DFT results

When Al₃AsP₂ [P3m1] is calculated with PBE, the electron band mass is 0.33 m_e. When GaIn2P2As [P3m1] is calculated with LDA, the electron band mass is 0.03 m_e. We ran PBE on O₂Si [I4/mmm] (at 12 GPa) and found that its electron band mass is 0.63 m_e. In experiments on O2Si (amorphous), the electron mass is 0.5 m_e (film, tunnelling effective mass, thermally grown thin oxide, Fowler-Nordheim tunnelling). When Ge₂STe [Pm] (+1.6% biaxial strain in the (100) plane) is calculated with PBE, the electron band mass is 0.27 m_e. When HfO₈TiZr₂ [I-4] (+2% uniaxial strain along [001]) is calculated with revTPSS, the electron band mass is 2.84 m_e. When Cd₃Se₂Te₂Zn [Amm2] (-3.6% uniaxial strain along [001], other dimensions held) is calculated with PBEsol, the electron band mass is 0.06 m_e. We ran WC on NbO₆ScSr₂ [P4/mmm] and found that its electron band mass is 0.42 m_e. When PbAl2HfO6 [R32] is calculated with r2SCAN, the electron band mass is 0.92 m_e. We ran PBEsol on Cd₂HgS₅Zn₂ [R3m] (+1% biaxial strain in the (0001) plane) and found that its electron band mass is 0.09 m_e. When InGa2P3 [Cm] (+2.25% uniaxial strain along [100], other dimensions held) is calculated with LDA, the electron band mass is 0.08 m_e. We ran PBE+D3(BJ) on Ga₈SSe₇ [P3m1] (-2.4% biaxial strain in the (0001) plane) and found that its electron band mass is 0.51 m_e. We ran PBEsol on BaO₆SrZr₂ [Amm2] (+3% shear strain between [010] and [001]) and found that its electron band mass is 0.60 m_e. When Ca₅OTe₄ [I4/mmm] is calculated with LAK, the electron band mass is 0.50 m_e. When MgO [Fm-3m] (+1% uniaxial strain along [111]) is calculated with WC, the electron band mass is 0.34 m_e. When ScGaN2 [P3m1] is calculated with r2SCAN, the electron band mass is 0.22 m_e. We ran GLLB-SC on P₂SiSn [R3m] and found that its electron band mass is 0.35 m_e.